## NiCoSi2 (110) surface (#25), film thickness 6.5 Å
GGA-PBEsol results
surface formation energy: 1.51 J/m^2